Within r2SCAN+SOC, the NbAu4Ag (110) surface in #123 (8.1-Å-thick slab) (remark: doubtful: it includes the strain energy of another functional's geometry) is found to have a surface energy γ of 1.37 J m⁻².
Co2CuPtNi3 in #2 was studied in PBEsol, where its crystallographic density Dx equals 11.62 g/cm³, its mean distance to the closest neighbouring atom equals 2.456 Å, its a-axis lattice constant equals 4.361 Å, its unit cell dimension b equals 6.645 Å, its c lattice constant equals 6.649 Å and its mean separation ⟨d⟩ between platinum and its 12 closest neighbors equals 2.536 Å.
Within HSE06, a substitutional lead impurity at the copper site (Pb_Cu) in wurtz-stannite MgCu2SiSe4 (1 of 8 replaced) is found to have a computed widest gap in the density of states around EF of 1.628 eV and a computed gap between the highest occupied and lowest unoccupied levels of 0.000 eV.
Within r2SCAN+rVV10, a substitutional gallium impurity at the tin site (Ga_Sn) in PbSnS2 in #160 (1 of 7 replaced) is found to have a ΔE_sub of 0.49 eV.
Within r2SCAN+D3(BJ), CdSnZn2O4 in #6 is found to have a computed widest gap in the density of states around EF of 0.864 eV and a computed gap between the highest occupied and lowest unoccupied levels of 0.864 eV.
The (11-20) surface of VCoSi in R-3m (5.6 Å film) was studied in PBEsol, where its surface energy γ equals 2.27 J m⁻².
Within r2SCAN, the (101) surface of Sr2YCu3O6 in P4/mmm (3.6 Å film) is found to have a surface energy γ of 0.99 J m⁻².
AlZrTaO6 in #102 was studied in HSEsol, where its computed widest gap in the density of states around EF equals 4.319 eV and its computed gap between the highest occupied and lowest unoccupied levels equals 4.319 eV.